Simulation summary

With DFT (r2SCAN), we obtain for Cs3OsO4 (space group I4/mmm) a cell parameter a of 6.834 Å and a cell length c of 7.915 Å.
With DFT (r2SCAN), we obtain for MgNb₄O₁₀ (space group P1) a cell parameter a of 5.038 Å, a cell length b of 5.610 Å and a cell length c of 6.909 Å.